First-principles data

formula; symmetry; method; net magnetization [μB per atom]
Sr8V6O19; C2; r²SCAN+U; 0.00